1. Cs2PbGeO4 (C2): LDA mean electron effective mass 1.27 m_e
2. AlFeBi2O6 (R3, rhombohedral), +1.5% equibiaxial strain in (0001), other strain components zero: LDA (remark: doubtful) mean electron effective mass 4.13 m_e
3. 2H-AlAuO2 (P63/mmc, hexagonal), ε_biax = -1% in the (0001) plane: PBEsol mean electron effective mass 0.52 m_e
4. La2S2Te (P-3m1, trigonal), with the lattice vectors of Nd2S2Te: PBE mean electron effective mass 0.62 m_e
5. ordered Ga0.75Al0.25As0.75Sb0.25 (Cm, monoclinic): r2SCAN mean electron effective mass 0.08 m_e
6. MgZnO2 (R-3m): PBEsol mean electron effective mass 0.28 m_e
7. CsSb2Se4 (P-1, triclinic), ε_biax = +1% in the (001) plane: PBE+D3(BJ) mean electron effective mass 0.67 m_e
8. AlYScN3 (P3m1, trigonal): LDA (remark: doubtful: the gap is so narrow that the bands may be inverted) mean electron effective mass 0.28 m_e